Formula, System, Functional, Remark, "avg. ⁶⁷Zn QCC magnitude (C_Q, all sites) [MHz]", Mean absolute ⁶⁷Zn quadrupolar coupling constant C_Q over the 27 sites coordinated by 4 O atoms [MHz], Mean absolute ⁶⁷Zn quadrupolar coupling constant C_Q over the 8 sites coordinated by 5 O atoms [MHz]
a-InGaZnO (In:Ga:Zn = 5:1:6), "36 Zn atoms, quenched sample no. 7, free of defects", LAK on r2SCAN geometries, such values missed their lab check; a learned potential made the glass, 20.9, 21.6, 18.7